Simulation summary

1. (0 1 0) orthorhombic LaNdCo3 surface in No. 36: DFT-r2SCAN work function φ 2.66 eV
2. TcNiSi2 in Ibam: DFT-r2SCAN crystallographic density Dx 7.33 g/cm3, decomposition energy (negative if stable) 63 meV per atom, cohesive energy per atom 5.55 eV per atom, N(EF) 0.36 per eV per atom
3. orthorhombic Sc3FeC4 in No. 71, double counting: fixed, bands: pbesol, kelvin: 600: PBEsol+DMFT at 600 K with a fixed double counting spectral weight on magnetic ions normalised to the total at the poorer edge of the DMFT energy gap, assigned 0 if there is no gap or a broad band sets it 0.00 %
4. hexagonal Ho2OsAl3 in No. 194: DFT-r2SCAN modulus of elasticity in shear 74 GPa, modulus of elasticity in tension 183 GPa